DFT-r2SCAN predicts that an O atom (bonded to 2 In, 1 Ga and 1 Zn at 1.95 to 2.29 Å) in low-density amorphous InGaZnO₄ (4.75 g/cm³) (defect-free, melt-quenched sample 4) (remark: such values missed their lab check; a learned potential made the glass) has a ¹⁷O quadrupolar coupling constant C_Q of 3.15 MHz and an electric-field-gradient (EFG) asymmetry η of 0.24.